{"compound": "ScAgZnAl", "space_group": "F-43m", "system": "fixed ScCuZnAl cell", "method": "r2SCAN meta-GGA", "bulk modulus [GPa]": 154}